Calculated properties

* Au2AgZn4 (R-3m): DFT-r2SCAN resistivity from phonons at 300 K (in the basal plane) 8.334 μΩ cm, resistivity from phonons at 300 K (along c) 13.83 μΩ cm, electron-phonon coupling constant λ 0.494, electrons' mean free path at 300 K 12.33 nm
* ordered SnS0.5Se0.5 (I4_1/amd): WC volume 25 Å³/atom
* Hf2Ta3NbC6 (P-3m1): MS1 density of states within about 0.4 eV of the Fermi level 0.277 states/eV per atom
* Sc2Ni2Ge (Immm), +3% equibiaxial strain in (010): HSE03 density of states within about 0.2 eV of the Fermi level 0.486 states/eV per atom, energy relative to the unstrained cell 18.87 meV/atom, mean in-plane stress, positive in tension 6.269 GPa